Computed values

compound  space group  case  theory  result  measured
AsMgPPd5Y  P4mm  -  r2SCAN  lattice constant a 4.142 Å; lattice constant c 8.587 Å; density 8.466 g/cm³; mean distance to the nearest neighbour 2.558 Å  -
CuGe2PtSr  I-4m2  -  PBEsol  density of states within about 0.2 eV of the Fermi level 0.482 states/eV per atom  -
As2SSe2  C2/m  at 1 GPa  HSE06+D3(BJ)  reflectance at 589 nm 47.02 %; refractive index at 589 nm 4.930; extinction coefficient at 589 nm 1.435; refractive index at 193 nm 1.224; extinction coefficient at 193 nm 2.132  As2SSe2 (amorphous) at ambient pressure: refractive index = 2.7 (at 1550 nm)
ordered LiBa0.5Sr0.25Ca0.25P  C2/m  -  TASK  theoretical smallest direct gap 2.117 eV  -